Simulation summary

We ran DFT (r2SCAN) on the (100) surface of LaGeSi (I-4m2) (6.4 Å film) and found that its work function Φ is 3.5 eV. We ran optB88-vdW on a Mo2W(110) slab (I4/mmm, No. 139) (film 11.1 angstroms in thickness) and found that its work function Φ is 4.9 eV. We ran DFT (PBE) on a C54-Si2Ti(100) slab (film 7.1 angstroms in thickness) and found that its work function Φ is 3.9 eV. In the lab, Si2Ti (Fddd) shows a work function of 4.1 eV. We ran DFT (LDA) on a (10-11) film of Ni3S2 (about 8 Å thick, with Cr for the outermost Ni) and found that its work function Φ is 4.2 eV. We ran PBE+D3(BJ) on a 2D sheet of S2SiSnTe2 (Pm, No. 6) (3 layers thick) (remark: doubtful) and found that its work function Φ is 5.2 eV. When a (10-10) slab of NZr (approximately 8 Å thick, with As on the outermost N sites) is calculated with DFT (PBEsol), the work function Φ is 4.9 eV. When a LiPd(11-20) slab (P-6m2, No. 187) (film 5.5 angstroms in thickness) is calculated with DFT (PBEsol), the work function Φ is 3.8 eV. We ran DFT (LDA) on a delta-Al3Ni2(0001) slab (film 14.8 angstroms in thickness) and found that its work function Φ is 4.5 eV. We ran DFT (PBEsol) on a (111) film of CeSn3 (about 8 Å thick, with Y for the outermost Ce) and found that its work function Φ is 4.0 eV. We ran DFT (PBE) on the (10-10) surface of hcp Hf (P63/mmc) (13.9 Å film) and found that its work function Φ is 3.9 eV. When Hf (P63/mmc) is measured, the work function is 3.53 eV (Richardson plot, bulk metal, thermionic emission). We ran DFT (PBE) on a (100) slab of ReSi4V (~8 Å slab cut parallel to {001} of the tetragonal parent structure, with Ge occupying the outermost Si sites) and found that its work function Φ is 4.4 eV. When a GeSi3Ti2(100) slab (C2, No. 5) (film 6.3 angstroms in thickness) is calculated with DFT (LDA), the work function Φ is 4.5 eV. We ran DFT (r2SCAN) on an Ag2In3(0001) slab (P-3m1, No. 164) (film 17.5 angstroms in thickness) and found that its work function Φ is 4.4 eV. When the (11-20) surface of CoAgCu2 (P-6m2) (3.9 Å film) is calculated with DFT (r2SCAN), the work function Φ is 4.3 eV. We ran DFT (r2SCAN) on a CMo3P2(10-10) slab (R32, No. 155) (film 7.8 angstroms in thickness) and found that its work function Φ is 4.4 eV. We ran DFT (PBEsol) on a NTa(10-10) slab (P6_3/mmc, No. 194) (film 10.0 angstroms in thickness) and found that its work function Φ is 4.4 eV. In the lab, NTa (phase not stated) shows a work function of 4.3 eV (film, approximate, gate metal).